Simulation summary

Task: estimate the phonons at Γ and the response to a field (r2SCAN+rVV10) result for Ba$_{2}$ZnSe$_{3}$ (Pnma).
Answer: static permittivity, as AMSET was given it 12.4 and polar phonon's effective energy 22 meV

Q: What does r²SCAN give for Ir$_{5}$Sn$_{7}$ (I4mm)?
A: The density is 12.44 g/cm³, the cohesive energy is 5.14 eV/atom and the states at Fermi level is 0.35 per eV per atom.

Task: estimate the HSE06 result for GaSbO$_{4}$ (P2$_{1}$/c).
Answer: calculated band gap 3.10 eV

Task: estimate the r2SCAN+rVV10 result for Hf3GeN (Cmcm).
Answer: spin polarisation of the current, negative for the minority spin 0.00 %, root-mean-square Fermi velocity 4.20 10⁵ m/s, lowest plasma frequency of any direction 2.46 eV, resistivity times mean free path 19.0 10⁻¹⁶ Ω m², resistivity times mean free path, along the best axis 11.5 10⁻¹⁶ Ω m² and resistivity times mean free path, along the worst axis 32.3 10⁻¹⁶ Ω m²

Task: estimate the r2SCAN+rVV10 result for GdZnSi$_{3}$ (I4mm) (remark: the magnetic order is undecided).
Answer: net magnetic moment 0.00 μB/atom

Task: estimate the rev-vdW-DF2 result for AuSe$_{4}$S$_{2}$Br$_{2}$ (P$\bar{1}$).
Answer: density 5.28 g/cm³, energy above competing phases 62 meV/atom and states at Fermi level 0.54 per eV per atom

Task: estimate the r2SCAN+rVV10 result for SrIn$_{2}$Se$_{4}$ (Fddd).
Answer: volume 29.1 Å³/atom

Q: What does r2SCAN+rVV10 give for the (001) face of Ba$_{3}$Zn$_{2}$As$_{4}$ (C2/m)?
A: The surface energy is 0.75 J/m2.